Crystal  Symmetry  System  Theory  Remark  Result
Ti2WMoC4  C2/m  -  r2SCAN+D3(BJ)  -  formation enthalpy -0.59 eV atom⁻¹
B₆CNa  Amm2, No. 38  under biaxial strain of +3% in the (001) plane, other dimensions fixed  hybrid DFT (HSE06)  -  mean distance to the closest neighbouring atom 1.770 Å; shortest B–neighbor distance in the first coordination shell 1.604 Å; longest B–X distance (X = first-shell neighbor) 1.959 Å
Al₃AsBP₃  P3m1, No. 156  -  MACE-MPA-0 (machine-learned potential)  -  compression modulus 87 GPa
PdSrTe  I4₁md, No. 109  -  MS2  -  V/N 26.7 A^3/atom
Nb₂Se₈VW  Cmmm, No. 65  -  AM05  doubtful: it includes the strain energy of another functional's geometry  formation enthalpy -0.44 eV atom⁻¹
CGe₆Sn₅  P3m1, No. 156  -  PET-OMAD-S (machine-learned potential)  without LO-TO splitting  top zone-centre optical mode 588 cm^-1
BaGeNa₂SSe₃  Cm, No. 8  under biaxial strain of +2% in the (001) plane, other dimensions fixed  DD-RSH-CAM  -  calculated Eg 3.50 eV
BaSrCu2S2F2  P4mm  -  DFT (r2SCAN)  -  C13 53.85 GPa; C33 101.5 GPa; C44 40.94 GPa; isotropic Poisson ratio (VRH) 0.295; vL (polycrystal) 4.705 km/s; polycrystalline transverse sound velocity 2.538 km/s
CoF₄Rb₂  I4/mmm, No. 139  AFM, alternating (110) planes  DFT (r2SCAN)  doubtful: the run may have ended in a false, metastable or unconverged electronic or spin state  calculated Eg 0.00 eV
Pt₂S₂Se₄Ta  P3m1, No. 156  uniaxial strain ∥ [11-20]: +2%, transverse dimensions constant  HSE06+D3(BJ)  -  DOS within ~0.2 eV of EF 0.190 states/eV per atom
C₆H₅FN₂O₂  P2₁/c, No. 14  -  HSE06+D3  doubtful  electron effective mass 2.96 m0
BaCdPt  P4/nmm, No. 129  -1.2% biaxial strain parallel to (001)  PET-OMAD-S (machine-learned potential)  -  E_strain 1.107 meV per atom; average in-plane stress (tensile positive) -0.592 GPa
Br₂ISc  P6₃/mmc, No. 194  -  DFT (r2SCAN)  -  calculated density 4.192 g cm⁻³; mean distance to the closest neighbouring atom 2.955 Å; a-axis lattice constant 3.708 Å; length of lattice vector c 22.07 Å; ⟨dNN⟩ (Sc site, 6-fold coordination) 2.704 Å
Ag₂BaMgNb₂O₈  P-3, No. 147  -  hybrid DFT (HSE06)  -  V/N 14.8 A^3/atom
sudovikovite (platinum diselenide)  -  uniaxial strain ∥ [11-20]: +1%, transverse dimensions constant  HSE06+D3(BJ)  -  DOS within ~0.2 eV of EF 0.066 states/eV per atom
W3Mo3Ni2  P4mm  +4.5% shear strain between [001] and [110]  EAM (force field)  -  E_strain 7.188 meV per atom; shear stress 3.256 GPa